Simulation summary

r2SCAN meta-GGA predicts that hexagonal Ca5Rh19P12 (P-62m) has a modulus of rigidity (G) of 71 GPa and a tensile modulus of 190 GPa.
r2SCAN meta-GGA gives tetragonal Mg2CoH5 a modulus of rigidity (G) of 60 GPa and a tensile modulus of 143 GPa.